First-principles data

* K2MgSiS4 [C2, No. 5]: r2SCAN+rVV10 density 2.05 g/cc, decomposition energy (negative if stable) 48 meV per atom, cohesion energy 3.96 eV/atom
* LiCu2BeAlTe4 [Pnma, No. 62]: r²SCAN density 5.23 g/cc, cohesion energy 3.30 eV/atom
* nickel rhenium oxide NiRe2O6 [P42/mnm, No. 136]: r²SCAN density 9.45 g/cc, decomposition energy (negative if stable) 29 meV per atom, cohesion energy 5.66 eV/atom, density of states at the Fermi level 0.25 per eV per atom
* Ti-Ag-Ga compound Ti7AgGa2 [P4/mmm, No. 123]: GGA-PBEsol density 6.14 g/cc, decomposition energy (negative if stable) 6 meV per atom, density of states at the Fermi level 0.91 per eV per atom
* CuRuO4 [Cmmm]: r²SCAN density 6.29 g/cc, decomposition energy (negative if stable) 24 meV per atom, cohesion energy 4.45 eV/atom, density of states at the Fermi level 0.12 per eV per atom
* KMoO3(OH) [P21/c]: r²SCAN density 3.05 g/cc, cohesion energy 4.82 eV/atom; vs experiment: KMoO3(OH) (triclinic, P-1): density = 3.27 g/cm³ (single crystal, X-ray density, X-ray diffraction)
* GdCu18In9Ga8O36 [P-3m1, No. 164]: r2SCANh density 6.42 g/cc, decomposition energy (negative if stable) 64 meV per atom
* Ba3Rh4Zn4 [I-43m]: r²SCAN density 7.36 g/cc, decomposition energy (negative if stable) -26 meV per atom, cohesion energy 3.49 eV/atom, density of states at the Fermi level 0.07 per eV per atom
* Sn2(CN2)3 [R3c, No. 161]: r²SCAN density 3.48 g/cc, cohesion energy 5.13 eV/atom
* scandium silicide Sc5Si3 [P63/mcm, No. 193]: r²SCAN density 3.27 g/cc, decomposition energy (negative if stable) -89 meV per atom, cohesion energy 5.07 eV/atom, density of states at the Fermi level 0.60 per eV per atom; vs experiment: density = 3.299 g/cm³ (X-ray)
* zinc scandium gallium oxide Zn2ScGaO5 [P63/mmc, No. 194]: r²SCAN density 5.27 g/cc, decomposition energy (negative if stable) 28 meV per atom, cohesion energy 5.04 eV/atom
* Ba-La-Zn compound BaLa3Zn4 [Im-3m, No. 229]: r²SCAN density 6.07 g/cc, decomposition energy (negative if stable) 69 meV per atom, cohesion energy 2.71 eV/atom, density of states at the Fermi level 1.01 per eV per atom
* Cu-In-Sn-Bi compound Cu3In3SnBi2 [P3m1, No. 156]: r²SCAN density 8.56 g/cc, decomposition energy (negative if stable) 81 meV per atom, cohesion energy 2.94 eV/atom, density of states at the Fermi level 0.37 per eV per atom
* Si2TeSe3 [P42nm, No. 102]: r2SCAN+rVV10 density 4.41 g/cc, decomposition energy (negative if stable) 73 meV per atom, cohesion energy 3.70 eV/atom
* cadmium zinc phosphide CdZnP4 [P21/c, No. 14]: r²SCAN density 3.90 g/cc, decomposition energy (negative if stable) -6 meV per atom, cohesion energy 2.95 eV/atom
* lead hafnium oxide Pb2HfO6 [P42/mnm, No. 136]: r²SCAN density 9.38 g/cc, decomposition energy (negative if stable) 38 meV per atom, cohesion energy 5.10 eV/atom
* MgTi3C2N2 [R-3m, No. 166]: r²SCAN density 4.58 g/cc, decomposition energy (negative if stable) 33 meV per atom, cohesion energy 6.32 eV/atom, density of states at the Fermi level 0.12 per eV per atom
* CsSc4SnO2Te2 [P-3m1]: r²SCAN density 5.68 g/cc, decomposition energy (negative if stable) 490 meV per atom, cohesion energy 4.60 eV/atom, density of states at the Fermi level 0.59 per eV per atom
* Sc2O2Te [I4/mmm, No. 139]: r2SCAN+rVV10 density 5.16 g/cc, decomposition energy (negative if stable) 33 meV per atom, cohesion energy 6.37 eV/atom
* Pt3Ga2Si4 [I4/mmm]: r²SCAN density 9.44 g/cc, decomposition energy (negative if stable) -5 meV per atom, cohesion energy 5.14 eV/atom, density of states at the Fermi level 0.22 per eV per atom
* indium aluminum nitride InAl2N3 [Cmc21, No. 36]: r2SCAN+rVV10 density 4.94 g/cc, decomposition energy (negative if stable) 5 meV per atom, cohesion energy 5.25 eV/atom
* CsSb4O6I [P6/mmm, No. 191]: r²SCAN density 4.81 g/cc, decomposition energy (negative if stable) 21 meV per atom, cohesion energy 3.85 eV/atom
* MnAl7Nb8O31F [P1, No. 1]: r²SCAN density 4.33 g/cc, decomposition energy (negative if stable) 31 meV per atom, cohesion energy 6.54 eV/atom
* potassium molybdenum selenide KMo3Se3 [P63/m, No. 176]: r2SCAN+rVV10 density 5.91 g/cc, decomposition energy (negative if stable) -113 meV per atom, cohesion energy 4.67 eV/atom
* Sc2Zr3Te6 [P-3m1]: r2SCAN+rVV10 density 6.50 g/cc, decomposition energy (negative if stable) 53 meV per atom, cohesion energy 4.95 eV/atom, density of states at the Fermi level 0.55 per eV per atom
* Li2Ta7C6N2 [P-3m1]: r²SCAN density 12.75 g/cc, decomposition energy (negative if stable) 23 meV per atom, cohesion energy 7.48 eV/atom, density of states at the Fermi level 0.26 per eV per atom
* Ba21P4S14 [C2/m, No. 12]: r2SCAN+rVV10 density 4.01 g/cc, decomposition energy (negative if stable) 41 meV per atom, cohesion energy 4.72 eV/atom, density of states at the Fermi level 0.09 per eV per atom
* Al2TeO6 [Pnma]: r²SCAN density 4.90 g/cc, decomposition energy (negative if stable) 89 meV per atom, cohesion energy 5.24 eV/atom
* sodium calcium antimonide NaCaSb [P4/nmm, No. 129]: r2SCAN+rVV10 density 2.98 g/cc, decomposition energy (negative if stable) 133 meV per atom, cohesion energy 2.87 eV/atom
* cobalt zirconium tin telluride CoZr2SnTe2 [P-4m2, No. 115]: r²SCAN density 7.57 g/cc, cohesion energy 4.53 eV/atom, density of states at the Fermi level 0.348 per eV per atom
* NaSrPaZrO6 [P-1, No. 2]: r²SCAN density 6.13 g/cc, decomposition energy (negative if stable) 48 meV per atom, cohesion energy 6.63 eV/atom
* Li3Ca2PN4 [P21, No. 4]: r²SCAN density 2.75 g/cc, decomposition energy (negative if stable) -31 meV per atom, cohesion energy 4.20 eV/atom